Calculated properties

With HSE06+rVV10 on r2SCAN+rVV10 geometries, we obtain for single Zn atom on freestanding pristine monolayer 1H-WSe2 (remark: the same calculation in r2SCAN+rVV10 missed its lab check) an adsorption energy at the most stable site, relative to the isolated atom (positive = bound) of 0.21 eV and a transition-state energy relative to the isolated atom, for passage through the sheet of 4.08 eV.